Simulation summary

Formula, Theory, Remark, Thermochemical threshold at 0 K [eV]
gas-phase dissociative electron attachment e⁻ + Ta(NtBu)(NH2)2 → Ta(NH2)2⁻ + NtBu, ωB97M-V//ωB97X-D3(BJ), not checked against measurements, 5.66
the gas-phase dissociative electron attachment e⁻ + BCl(NH2)2 → BCl(NH2)⁻ + NH2, B2GP-PLYP-D3(BJ)//ωB97X-D3(BJ), not checked against measurements, 4.87
Cr(CO)3⁻ formation through loss of neutral CO in DEA to gaseous Cr(CO)4, PBE0-D3(BJ)//ωB97X-D3(BJ), not checked against measurements; the double hybrid and the other functionals disagree; a ground state's spin is unsure, 0.11
"reaction V(O)H3(g) + e⁻ → VH3⁺(g, rearranged) + O⁻(g) + e⁻", CCSD(T)//ωB97X-D3(BJ), not checked against measurements; some of this molecule's thresholds have a large triples correction, 12.16
gas-phase dissociative ionization e⁻ + Si(iBu)F3 → SiF3 + iBu⁺ (rearranged) + 2 e⁻, ωB97M-V//ωB97X-D3(BJ), not checked against measurements, 10.65
electron-attachment-induced fragmentation of vapor-phase ZrOCl into ZrCl⁻ and neutral O, B2GP-PLYP-D3(BJ)//ωB97X-D3(BJ), not checked against measurements; spin-contaminated, 6.99
gas-phase dissociative ionization e⁻ + Si(NEt2)2 → Si(NEt2)⁺ + NEt2 + 2 e⁻, PBE0-D3(BJ)//ωB97X-D3(BJ), not checked against measurements, 9.43
electron-induced dipolar dissociation of gaseous TeO(OH) into TeO⁺ and OH⁻, r²SCAN-D4//ωB97X-D3(BJ), not checked against measurements, 10.52